When a neutral missing sodium atom (VNa) in sodium telluride [Fm-3m, #225] (24-atom cell, Te-rich growth conditions) is calculated with r2SCAN (remark: doubtful: it includes the strain energy of another functional's geometry), the E_form is 1.26 eV.
When the antifluorite magnesium germanide(111) surface [Fm-3m, #225] (11.0-Å-thick slab) is calculated with PBEsol, the IP is 3.33 eV.
We ran PET-OMat-S (machine-learned potential) on ordered In0.8Al0.2P0.6As0.4 [R3m, #160] and found that its elastic tensor component C44 is 26.26 GPa, its isotropic Poisson ratio (VRH) is 0.277, its Vickers hardness HV from an empirical formula is 4.504 GPa, its vL (polycrystal) is 4.596 km/s, its transverse wave speed cT in a polycrystalline solid is 2.553 km/s and its Debye temperature from elastic constants is 284.1 K.
We ran PBE+D3(BJ) on a two-dimensional crystal of 2H-tantalum(IV) sulfide [P6_3/mmc, #194] (thickness of 2 layers) and found that its cleavage energy Ecl is 0.55 J/m2.